{"compound": "Cs2MoCl4Br2", "space_group": "I4/mmm, no. 139", "system": "barium at the cesium position, 1 out of 8", "method": "PBEsol", "density of states N(E) averaged over approximately EF ± 0.4 eV [states/eV per atom]": 0.409, "spin polarization P close to the Fermi level [%]": 99.88, "net spin magnetization integrated over the cell [μB]": 9, "maximum local spin moment [μB]": 1.595}
{"compound": "V4N2PAs", "space_group": "P-6m2, no. 187", "method": "PBEsol", "density of states N(E) averaged over approximately EF ± 0.4 eV [states/eV per atom]": 0.701}
{"compound": "MgC2 (magnesium acetylide)", "system": "thin (110)-oriented layer, with a thickness of about 14 Å", "method": "TASK", "ionization potential (IP) [eV]": 6.43}
{"compound": "Ag21AlSn2", "space_group": "Immm, no. 71", "method": "MACE-MPA-0 (machine-learned potential)", "bulk elastic modulus [GPa]": 75}
{"compound": "SrCaTi2O6", "space_group": "I-42m, no. 121", "system": "neutral titanium vacancy defect, 40-atom supercell, elemental reference states", "method": "LDA", "remark": "doubtful: it includes the strain energy of another functional's geometry", "energy of formation [eV]": 16.18}
{"compound": "Mg5Rh4Ga2(001) surface", "space_group": "P-1, no. 2", "system": "7.5 Å thick film", "method": "r²SCAN", "mean nearest-neighbour (NN) spacing [angstrom]": 2.522, "slab thickness between the outermost nuclei [angstrom]": 7.618, "shortest interatomic contact [angstrom]": 2.421}
{"compound": "Ru4Co3NiAl8", "space_group": "I4/mmm, no. 139", "method": "PBEsol", "density of states N(E) averaged over approximately EF ± 0.4 eV [states/eV per atom]": 0.574, "ΔH_mix relative to RuCoAl2 (P4/mmm) and RuNiAl2 (P4/mmm) [meV per atom]": -5.603}
{"compound": "Cu3VS4", "space_group": "I-42m", "system": "Ti substituting for V, 1 in 4", "method": "PBEsol", "substitutional energy [eV]": -0.94}